First-principles data

The initial uptake of MoCl5 after the inhibitor trimethylamine (100 Pa; a layer with a one-molecule gap in each cell wherever it stays) on clean W(110) vs. a-Si₃N₄ bearing 4.3 NH₂/nm² and 4.3 NH/nm² (precursor supplied at 10 Pa) was studied in transition-state theory on rev-vdW-DF2//r²SCAN+rVV10 (no better than guessing on published processes) (remark: this method missed its lab check on sticking probabilities; first steps on ideal surfaces, not a film's selectivity; one patch of a glass that a learned potential made; the slab has a lower form; this approach missed its lab check on selectivity; uptake on Si3N4 may be too high; uptake on W(110) is rough), where its decadic logarithm of the uptake rate ratio r(W(110))/r(Si₃N₄) at 250 °C equals 0.0 and its decadic logarithm of the uptake rate ratio r(W(110))/r(Si₃N₄) at 400 °C equals 0.5.